CsCl-type TaRu; DFT-PBE (remark: doubtful: the cell is unstable against strain in DFT); c11: 123.7 GPa; c12: 314.5 GPa; c44: 82.70 GPa